[PET-OMAD-S (machine-learned potential)] Pt2CuAl6 in P-3m1: E_f = -0.63 eV atom⁻¹
[PBEsol] InCu3O2 in R-3m, (0001) surface, 6.5 Å film: electron affinity (EA) = 3.89 eV
[PET-OMAD-S (machine-learned potential)] PdAuAl4 in R-3m, (11-20) surface, 6.4 Å film: surface formation energy = 1.33 J m-2
[PBE] MoW2S6 in Cm, 2D form, 1 layer: me* = 0.35 m₀